First-principles data

| Compound | Symmetry | Functional | Result |
|---|---|---|---|
| FeSeS | P2₁3 | r2SCAN | density-of-states mass of conduction electrons 0.40 m0; conduction band effective density of states N_c at room temperature 6.3e+18 per cm³; ΔE to next CB 0.95 eV; effective hole mass 7.9 m0; density of states effective mass of holes 18 m0; effective density of states at the valence band edge at room temperature 2e+21 per cm³ |
| Co2SiO4 | Imma | r²SCAN+U | density-of-states mass of conduction electrons 12 m0; conduction band effective density of states N_c at room temperature 1e+21 per cm³; energy distance to the next-lowest conduction band with the same spin orientation 0.01 eV; effective hole mass 23 m0; density of states effective mass of holes 14 m0; effective density of states at the valence band edge at room temperature 1.4e+21 per cm³ |
| ZnBeSi2N4 | I-4 | r2SCAN | density-of-states mass of conduction electrons 0.46 m0; conduction band effective density of states N_c at room temperature 7.9e+18 per cm³; ΔE to next CB 0.96 eV; effective hole mass 2.2 m0; density of states effective mass of holes 5.3 m0; effective density of states at the valence band edge at room temperature 3e+20 per cm³ |
| Cs2KLiTe2 | Ibam | r²SCAN+rVV10 | density-of-states mass of conduction electrons 0.28 m0; conduction band effective density of states N_c at room temperature 3.6e+18 per cm³; ΔE to next CB 0.14 eV; effective hole mass 1.9 m0; density of states effective mass of holes 4.1 m0; effective density of states at the valence band edge at room temperature 2.1e+20 per cm³ |